DFT results

trigonal PdHfS4 [P-3m1, #164]
functional: r²SCAN+rVV10
cell volume per atom: 20.6 Å³/atom